* LaPtCuSn2(101) slab in P4/nmm: DFT-r2SCAN carbon adsorption energy calculated with the r²SCAN functional 3.02 eV, r²SCAN adsorption energy of CH3 0.50 eV, atomic carbon adsorption energy minus CH3 adsorption energy from the r²SCAN meta-GGA 2.52 eV